We ran optB86b-vdW on AlInTe₂ (I4/mcm, no. 140) (remark: doubtful: it includes the strain energy of another functional's geometry) and found that its ΔHf is -0.39 eV/atom.